r2SCAN+rVV10 predicts that GaSn2Bi in I-42d has a V/N of 33.4 Å³/atom.
DFT-r2SCAN predicts that Ba3TiO5 in I4/mcm, No. 140 has a formation energy of -3.18 eV/atom.
B3LYP gives In8CrSi7O28 in Cm, No. 8 (remark: the magnetic order is undecided) a net magnetic moment μ of 0.05 μB/atom.
r2SCAN+U predicts that Ni6O7 in P-1, No. 2 has a shear modulus G of 93 GPa and a modulus of elasticity in tension of 237 GPa.